Calculated properties

* Zr2Ti2C3 (0 1 0) (space group C2/m), thickness t = 6.5 Å: r²SCAN surface energy 3.07 J/m²
* CsRbBr2F2 (1 1 0) (space group I4mm), thickness t = 11.8 Å: r2SCAN+SOC (remark: doubtful: it includes the strain energy of another functional's geometry) surface energy 0.11 J/m²
* Pt5Al (1 1 0) (space group P4/mmm), thickness t = 9.8 Å: rev-vdW-DF2 (remark: doubtful: it includes the strain energy of another functional's geometry) surface energy 2.07 J/m²
* Ti5In (10-10) (space group P-62m), thickness t = 4.4 Å: r²SCAN surface energy 2.21 J/m²
* PdNiSn (0 1 0) (space group P2_1/m), thickness t = 9.4 Å: PET-OMat-S (machine-learned potential) surface energy 1.28 J/m²
* Sr3Cu2Sn4 (0 0 1) (space group C2/m), thickness t = 9.1 Å: PBEsol surface energy 0.76 J/m²
* MgVN2 (11-20) (space group R-3m), thickness t = 8.7 Å: PBEsol surface energy 2.11 J/m²
* ThPt2B2C (space group I4/mmm), (100) surface, 5.7 Å film: r2SCAN+SOC (remark: doubtful: it includes the strain energy of another functional's geometry) surface energy 2.16 J/m²
* USiSe (1 0 0) (space group I4/mmm), thickness t = 7.7 Å: LDA (remark: doubtful: it includes the strain energy of another functional's geometry) surface energy 1.62 J/m²
* U3Si (1 0 1) (space group I4/mcm), thickness t = 9.7 Å: HSE06 (remark: doubtful: it includes the strain energy of another functional's geometry) surface energy 1.80 J/m²
* LaNiGe (11-20) (space group P6_3/mmc), thickness t = 6.2 Å: PET-OMat-S (machine-learned potential) surface energy 1.20 J/m²
* In2CoNiSb2 (11-20) (space group R3m), thickness t = 8.7 Å: vdW-DF-C09 (remark: doubtful: it includes the strain energy of another functional's geometry) surface energy 1.07 J/m²
* Li2TlAsS4 (space group I-42m), (100) surface, 6.6 Å film: r2SCAN+SOC (remark: doubtful: it includes the strain energy of another functional's geometry) surface energy 0.29 J/m²
* Pd6Ge2As (10-10) (space group P-62m), thickness t = 17.8 Å: rev-vdW-DF2 (remark: doubtful: it includes the strain energy of another functional's geometry) surface energy 1.47 J/m²
* TiGe (0 0 1) (space group Cmcm), thickness t = 5.5 Å: MACE-MPA-0 (machine-learned potential) surface energy 1.54 J/m²
* Sc4Co2Cu (space group R-3m), (10-11) surface, 11.2 Å film: PET-OMat-S (machine-learned potential) surface energy 1.35 J/m²